Calculated properties

Sr6Bi3O in Cmc21 by r2SCAN+rVV10 => surface energy γ of the lowest-energy face in its most stable termination 0.54 J m⁻², WF of the most easily formed facet in its most stable termination 2.74 eV
tetragonal Sr2La2CuO2N2 in I4/mmm by r2SCAN => surface energy γ of the lowest-energy face in its most stable termination 0.51 J m⁻²
orthorhombic TiTa11WSi3B14 in Pmmn, element: Si by r2SCAN => surface energy γ of the lowest-energy face in its most stable termination 2.54 J m⁻², WF of the most easily formed facet in its most stable termination 5.01 eV, Si fraction of the lowest-energy surface in top view 87 %
tetragonal BaLaTi4As4O2 in P4/mmm by r2SCAN => surface energy γ of the lowest-energy face in its most stable termination 0.63 J m⁻², WF of the most easily formed facet in its most stable termination 1.25 eV
hexagonal KNa2LaPd6B2 in P6/mmm by r2SCAN => surface energy γ of the lowest-energy face in its most stable termination 0.30 J m⁻², WF of the most easily formed facet in its most stable termination 2.59 eV
CsRh4Ge2As in P4/nmm by r2SCAN => surface energy γ of the lowest-energy face in its most stable termination 0.08 J m⁻², WF of the most easily formed facet in its most stable termination 1.95 eV
hexagonal KGd2H2S2 in P6_3/mmc by r2SCAN => surface energy γ of the lowest-energy face in its most stable termination 0.41 J m⁻², WF of the most easily formed facet in its most stable termination 2.97 eV
Ni4Zn3Si2 in P4/mmm, element: Si by r2SCAN => surface energy γ of the lowest-energy face in its most stable termination 1.09 J m⁻², WF of the most easily formed facet in its most stable termination 4.00 eV, Si fraction of the lowest-energy surface in top view 0.00 %
tetragonal CsBaIr4As4 in P4/mmm by r2SCAN => surface energy γ of the lowest-energy face in its most stable termination 0.32 J m⁻², WF of the most easily formed facet in its most stable termination 1.14 eV
rhombohedral RbLa7Al4Si4As2Te2 in R-3m by r2SCAN+rVV10 => surface energy γ of the lowest-energy face in its most stable termination 0.54 J m⁻²
Ti4GeSi3 in P21/m by r2SCAN => surface energy γ of the lowest-energy face in its most stable termination 1.21 J m⁻², WF of the most easily formed facet in its most stable termination 4.37 eV, Si fraction of the lowest-energy surface in top view 0.00 %
YO in Fm-3m by r2SCAN => surface energy γ of the lowest-energy face in its most stable termination 0.67 J m⁻², WF of the most easily formed facet in its most stable termination 3.72 eV
hexagonal Y3O2 in P6_3/mmc by PBEsol => surface energy γ of the lowest-energy face in its most stable termination 0.63 J m⁻², WF of the most easily formed facet in its most stable termination 2.38 eV
tetragonal Ba2Y2Sc6In4O3 in I4/mmm by r2SCAN => surface energy γ of the lowest-energy face in its most stable termination 0.25 J m⁻², WF of the most easily formed facet in its most stable termination 1.70 eV
tetragonal RaZrTi5O3N5 in I4/mmm by r2SCAN => surface energy γ of the lowest-energy face in its most stable termination 0.43 J m⁻²
orthorhombic Ti3SiB5 in Cmcm, element: Si by r2SCAN => surface energy γ of the lowest-energy face in its most stable termination 1.49 J m⁻², WF of the most easily formed facet in its most stable termination 4.46 eV, Si fraction of the lowest-energy surface in top view 81 %